Simulation summary

| Crystal | Case | Theory | Remark | 0 K thermochemical threshold energy [eV] |
|---|---|---|---|---|
| dissociation of an isolated BFBr molecule into BF and Br⁻ upon capture of a free electron | - | PBE0-D3(BJ)//ωB97X-D3(BJ) | not checked against measurements | -0.86 |
| gas-phase dissociative electron attachment e⁻ + AlMe2(NMe2) → AlMe(NMe2) + CH3⁻ | - | PBE0-D3(BJ)//ωB97X-D3(BJ) | not checked against measurements | 3.49 |
| gas-phase ion-pair formation e⁻ + SnH2Et2 → SnH2Et⁻ + C2H5⁺ + e⁻ | - | r2SCAN-D4//ωB97X-D3(BJ) | not checked against measurements | 9.01 |
| gas-phase dissociative electron attachment e⁻ + SiMe2F2 → SiMeF2⁻ + CH3 | - | CCSD(T)//ωB97X-D3(BJ) | not checked against measurements | 2.57 |
| gas-phase dissociative electron attachment e⁻ + C5F12 → n-C4F9 + CF3⁻ | parent molecule: perfluoropentane | r2SCAN-D4//ωB97X-D3(BJ) | not checked against measurements | 2.01 |
| ionizing electron–Ru(CO)4(PF3) collision in the gas phase that yields the Ru(CO)3(PF3) cation, a neutral CO fragment and 2 free electrons | - | ωB97M-V//ωB97X-D3(BJ) | not checked against measurements; far from the other functionals | 8.65 |
| reaction TeH(SiH3)(g) + e⁻ → Te(SiH3)⁺(g) + H(g) + 2e⁻ | - | B2GP-PLYP-D3(BJ)//ωB97X-D3(BJ) | not checked against measurements | 11.09 |
| electron-impact fragmentation of SiH2ClBr gas into the cation SiH2Cl⁺ and the atomic anion Br⁻ | - | CCSD(T)//ωB97X-D3(BJ) | not checked against measurements | 8.55 |
| the gas-phase dissociative ionization e⁻ + 4-FC6H4NH2 → C6H6N (SMILES Nc1cc[c]cc1) + F⁺ + 2 e⁻ | parent molecule: 4-fluoroaniline | CCSD(T)//ωB97X-D3(BJ) | - | 22.72 |
| dissociative electron attachment to gas-phase GeH2F2 yielding GeH2F⁻ + F | - | r2SCAN-D4//ωB97X-D3(BJ) | not checked against measurements | 3.49 |
| gas-phase dissociative ionization e⁻ + nPrSH → nPr + SH⁺ + 2 e⁻ | parent molecule: 1-propanethiol | r2SCAN-D4//ωB97X-D3(BJ) | not checked against measurements | 13.27 |
| gas-phase dissociative ionization e⁻ + EtSH → CH3CH2S + H⁺ + 2 e⁻ | parent molecule: ethanethiol | B2GP-PLYP-D3(BJ)//ωB97X-D3(BJ) | not checked against measurements | 17.14 |
| dissociative electron ionisation of an isolated BeI molecule into Be⁺, neutral I and 2 outgoing electrons | - | CCSD(T)//ωB97X-D3(BJ) | not checked against measurements | 11.47 |
| gas-phase dissociative ionization e⁻ + InH2(OEt) → InH(OEt)⁺ + H + 2 e⁻ | - | CCSD(T)//ωB97X-D3(BJ) | not checked against measurements | 9.75 |
| electron-impact fragmentation of ClO2F gas into the cation ClO2⁺ and the atomic anion F⁻ | - | ωB97M-V//ωB97X-D3(BJ) | not checked against measurements | 9.33 |
| gas-phase dissociative electron attachment e⁻ + AlHPh → AlPh + H⁻ | - | B2GP-PLYP-D3(BJ)//ωB97X-D3(BJ) | not checked against measurements | 1.42 |
| gas-phase dissociative electron attachment e⁻ + Ti(NH2)3(NMe2) → Ti(NH2)3 + NMe2⁻ | - | ωB97M-V//ωB97X-D3(BJ) | not checked against measurements | 2.58 |
| gas-phase dissociative ionization e⁻ + WF5(OEt) → WF5 + OEt⁺ (rearranged) + 2 e⁻ | - | PBE0-D3(BJ)//ωB97X-D3(BJ) | not checked against measurements | 10.19 |
| gas-phase dissociative electron attachment e⁻ + SiH2(NMe2)2 → SiH(NMe2)2⁻ + H | - | ωB97M-V//ωB97X-D3(BJ) | not checked against measurements | 2.83 |
| the gas-phase ion-pair formation e⁻ + Ta(O)H → TaH⁺ + O⁻ + e⁻ | - | ωB97M-V//ωB97X-D3(BJ) | not checked against measurements; a ground state's spin is unsure | 13.66 |
| the gas-phase ion-pair formation e⁻ + NbOF2 → NbOF⁺ + F⁻ + e⁻ | - | PBE0-D3(BJ)//ωB97X-D3(BJ) | not checked against measurements | 11.04 |
| gas-phase electron-impact dissociative ionization CH2FCF3 + e⁻ → F⁺ + CF3CH2 + 2e⁻ | parent molecule: 1,1,1,2-tetrafluoroethane | B2GP-PLYP-D3(BJ)//ωB97X-D3(BJ) | this method's mean absolute error is over its lab check's limit | 21.97 |
| the gas-phase dissociative ionization e⁻ + W(N2) → W⁺ + N2 + 2 e⁻ | - | PBE0-D3(BJ)//ωB97X-D3(BJ) | not checked against measurements; a ground state's spin is unsure | 8.34 |
| the gas-phase dissociative ionization e⁻ + Ir(NO) → Ir + NO⁺ + 2 e⁻ | - | r2SCAN-D4//ωB97X-D3(BJ) | not checked against measurements; includes a large, rough spin-orbit shift | 12.77 |
| the gas-phase dissociative electron attachment e⁻ + VS2 → VS + S⁻ | - | B2GP-PLYP-D3(BJ)//ωB97X-D3(BJ) | not checked against measurements; spin-contaminated | 2.20 |
| gas-phase dissociative ionization e⁻ + InMe(OMe) → In(OMe) + CH3⁺ + 2 e⁻ | - | PBE0-D3(BJ)//ωB97X-D3(BJ) | not checked against measurements | 10.67 |
| the gas-phase dissociative electron attachment e⁻ + MoCp2Br → MoCpBr + Cp⁻ | - | PBE0-D3(BJ)//ωB97X-D3(BJ) | not checked against measurements | 1.84 |
| the gas-phase dissociative electron attachment e⁻ + W(C2H4)(CO)4 → W(C2H4)(CO)3⁻ + CO | - | r2SCAN-D4//ωB97X-D3(BJ) | not checked against measurements | 0.05 |
| electron-impact fragmentation of ScI2(OH) gas into the positive ion ScI2⁺ and the negative ion OH⁻ | - | B2GP-PLYP-D3(BJ)//ωB97X-D3(BJ) | not checked against measurements | 10.71 |
| gas-phase ion-pair formation e⁻ + TaCpCl4 → TaCl4⁺ + Cp⁻ + e⁻ | - | r2SCAN-D4//ωB97X-D3(BJ) | not checked against measurements | 8.07 |
| gas-phase dissociative ionization e⁻ + HfCp2F2 → HfCp2F + F⁺ + 2 e⁻ | - | B2GP-PLYP-D3(BJ)//ωB97X-D3(BJ) | not checked against measurements | 23.64 |
| the gas-phase ion-pair formation e⁻ + HiPr-amd → (CH3)2CHNHC(CH3)NC(CH3)2⁺ + H⁻ + e⁻ | parent molecule: N,N'-diisopropylacetamidine | PBE0-D3(BJ)//ωB97X-D3(BJ) | not checked against measurements | 7.73 |